NbMoSSe3 (space group P3m1) | rev-vdW-DF2 | enthalpy of formation: -0.82 eV/atom
HfNiSi (space group P4/nmm) | AM05 | enthalpy of formation: -0.93 eV/atom
La2Cu2GeZn (space group P-6m2) | PET-OMat-S (machine-learned potential) | enthalpy of formation: -0.46 eV/atom
Mg3HfPd4 (space group P4/mmm) | PBEsol | enthalpy of formation: -0.69 eV/atom
CaAuP (space group P6_3/mmc) | rSCAN | enthalpy of formation: -0.99 eV/atom
Sc4GeO8 (space group C2/m) | PBEsol | enthalpy of formation: -3.11 eV/atom
Ti8FeRuPd2 (space group I4/mmm) | MACE-MPA-0 (machine-learned potential) | enthalpy of formation: -0.42 eV/atom
Fe3In (space group Pm-3m) | optB86b-vdW | enthalpy of formation: 0.17 eV/atom
Mo2Cu (space group I4/mmm) | PET-MAD-S 1.6 (machine-learned potential) | enthalpy of formation: 0.26 eV/atom
Sr6Te5Se (space group C2/m) | optB88-vdW (remark: doubtful: it includes the strain energy of another functional's geometry) | enthalpy of formation: -1.90 eV/atom
SrBaSi (space group P4_2/mmc) | r2SCAN | enthalpy of formation: -0.41 eV/atom
RbAuSeTe2 (space group C2/c) | HSE06 | enthalpy of formation: -0.48 eV/atom